Simulation summary

formula & space group & system & method & substitution energy [eV] \\
\hline
TaMoN & P4/nmm & Na substituting for Mo, 1 in 8 & HSE06 & 4.39 \\
B2 TiCo & - & $\mathrm{Pd_{Ti}}$, 1 of 16 replaced & MACE-MPA-0 (machine-learned potential) & -0.28 \\